crystal & space group & system & theory & remark & result \\
\hline
TaSi₂ (tantalum disilicide) & P6₂22 & point defect W(Ta) & DFT-r2SCAN & - & defect relaxation volume (243-site supercell) -3.3 Å³; nearest defect atom–Si distance 2.58 Å; net atomic charge of the W defect atom from Bader analysis 0.20 e \\
(0001)-oriented α-Al₂O₃ with a hydroxylated surface, 15.3 bridge-bonded OH per nm² & - & reaction O-H* + O-Mg(C5H5)* → (O)2Mg* + CpH (later ligand exchange; following O-H* + MgCp2 → O-Mg(C5H5)* + CpH; the grafted Mg is bonded to one O and two OH of the surface), periodic surface cell, 1.37 nm² & ωB97M-V//r²SCAN+rVV10 & not checked against measurements & ΔE to the non-interacting products (reaction energy) 1.65 eV; energy change of reaction up to the adsorbed products 0.74 eV; energy required to desorb the gaseous product 0.91 eV \\
Ce-doped polar orthorhombic Hf₀.₅Zr₀.₅O₂ (Pca2₁) with Ce on 12.5% of cation sites & - & Hf₁₄Zr₁₄Ce₄O₆₄ SQS (one configuration), (111) film, in-plane strain -2% biaxial, single domain, long axis labelled 1, polarization axis labelled 3 with its sense taken from the fluorite parent & DFT-r2SCAN & not checked against measurements & stress-form piezoelectric constant (e33) -1.76 C m⁻²; stress-form piezoelectric constant (e31) -1.32 C m⁻²; stress-form piezoelectric constant (e32) -1.60 C m⁻²; stress-form piezoelectric constant (e15) -0.11 C m⁻²; stress-form piezoelectric constant (e24) 0.78 C m⁻² \\
rubidium copper sulfide (RbCu₄S₃) & P4/mmm & DFT-r2SCAN optimised crystal structure & PBEsol + Boltzmann transport with a constant mean free path & not checked against measurements & Δρ⊥/ρ0 (orbital, averaged over three axes, Bλ = 100 T·nm) 0.77 %; Δρ⊥/ρ0 (orbital, averaged over three axes, Bλ = 1000 T·nm) 29 %; longitudinal Lorentz-force magnetoresistance Δρ/ρ0 (three-axis mean, B × mean free path = 100 T nm) 0.20 %; longitudinal Lorentz-force magnetoresistance Δρ/ρ0 (three-axis mean, B × mean free path = 1000 T nm) 3.2 % \\
Σ11 (113)[1-10] symmetric tilt grain boundary in L12 Al3Sc & - & - & DFT-r2SCAN & not checked against measurements & ideal work of separation 2.57 J m-2 \\
bridged organosilica glass (SiCOH) with 25% CH₂ and 75% O bridges (simulated as Si₃₂C₁₆O₄₈H₃₂) & - & reaction Si-O + NH3 → Si-NH2 + H-O of one molecule with one Si-O bond, at one 1.62 Å bond picked for a low product, with the attacked Si bonded to 4 O, and the leaving O to 2 Si at an angle of 131° to the bond, at the transition state & r²SCAN+rVV10 & the glass is a bond-switching model & magnitude of the imaginary frequency with all other glass atoms fixed 399 cm⁻¹; distance between the attacked Si and the leaving O 1.84 Å; distance from the molecule-derived N to the attacked Si site 1.83 Å; d(N_molecule–H_transferred) 1.74 Å; distance d(O–H) between the leaving and transferred atoms 1.04 Å \\
reaction CH2C* → CH2* + C* on Sc/Si-terminated ScSi(010) (axes c < a < b) & - & - & rev-vdW-DF2 & this method missed its lab check; the program warned about an electronic state & activation barrier relative to the adsorbed reactant 1.79 eV \\
wurtzite GaN doped with 50% In on the cation sites & - & stress-free, Ga₂₄In₂₄N₄₈ SQS supercell, one configuration, monodomain & DFT-r2SCAN & the same calculation in r2SCAN+rVV10 missed its lab check & piezoelectric coefficient d33 5.1 pm/V; piezoelectric coefficient d31 -2.5 pm/V; piezoelectric coefficient d15 -5.0 pm/V; effective piezoelectric coefficient d33,f of a clamped film along c 3.45 pm/V \\
gas-phase reaction HF + Si(NH2)(OSiH3)3 → NH3 + SiF(OSiH3)3 & - & second reactant: a molecular model of an amino group on oxide; surface modeled: silicon oxynitride & ωB97X-D3(BJ) & - & d(H–N) of the new bond in the first product 1.01 Å; Mayer bond order (MBO) of the newly formed H–N bond in the first product 1.00; length of the newly formed Si–F bond in the second product 1.58 Å; Mayer bond index for the Si-F bond formed in the second product 1.22; Hirshfeld (stockholder) charge on the reaction-centre Si of the second product 0.63 e \\
amorphous In-Ga-Zn oxide (In:Ga:Zn = 1:2:1) & - & O atom (neighbours Ga at 1.87 Å (which has 5 O), Zn at 1.97 Å (3 O), Zn at 2.04 Å (4 O), In at 2.40 Å (6 O); 2.4 Å from the defect) at an O vacancy (charge 0; the missing O was bonded to 1 Ga and 3 Zn; nearest metals Zn at 1.5 Å, Zn at 1.6 Å, Zn at 1.6 Å, Ga at 2.7 Å and In at 3.5 Å) & r²SCAN ΔSCF & not checked against measurements; a learned potential made the glass & O 1s XPS binding energy shift vs. the mean over O atoms in the defect-free film -0.53 eV \\
amorphous SiO2 with 4.1 OH per nm² & - & C atom (in a molecule with no bond to the surface; bonded to 3 H and C; C-C 1.52 Å) of intact adsorbed (2,4-dimethylpentadienyl)(ethylcyclopentadienyl)ruthenium, coverage 0.69 per nm² & HSE06 ΔSCF on r²SCAN+rVV10 geometries & not checked against measurements; one small patch, and a learned potential made the glass; the surface is metastable, as it has a lower form & core-level C 1s binding-energy shift (relative to C bonded to 3 H and C in gaseous Ru(EtCp)(dmpd), 1.52 Å from its heavy neighbour) -0.39 eV \\
gaseous TiCl3(OMe)⁻ & - & doublet, anion of: trichloro(methoxo)titanium & ωB97X-D3(BJ) & - & max. bond angle Cl-Ti-O 119 deg \\
individual chromium atom adsorbed on Si(111) whose outermost atoms are each terminated by one hydrogen atom & - & - & r²SCAN+rVV10 & - & nearest-neighbor H distance at the saddle point of the minimum-barrier hop 1.87 Å; hTS of the easiest hop (zero at the clean surface's outermost atom) -0.02 Å; Hirshfeld spin moment (absolute value) of the diffusing adatom at the top of the lowest hopping barrier 4.34 Bohr magnetons \\
isolated system of one neutral molybdenum atom and one neutral silver atom & - & collision: head-on, energy: CM frame, electronic state: lowest found & scalar-relativistic MP2 & not checked against measurements & classical turning point at 1 eV 2.058 Å; classical turning point at 30 eV 1.440 Å; classical turning point at 100 eV 1.158 Å; classical turning point at 300 eV 0.922 Å; classical turning point at 1000 eV 0.693 Å \\
the gas-phase dissociative ionization e⁻ + GeCl(NMe2)2 → Ge(NMe2)2 + Cl⁺ + 2 e⁻ & - & - & r²SCAN-D4//ωB97X-D3(BJ) & not checked against measurements & thermochemical threshold at 0 K 15.45 eV \\
the reaction SiN(CH3)2* → N(CH3)2* + Si* on Si-terminated tetragonal MoSi2(112) & - & - & rev-vdW-DF2 & not checked against measurements & surface reaction energy ΔE, each adsorbate in its own cell -0.44 eV \\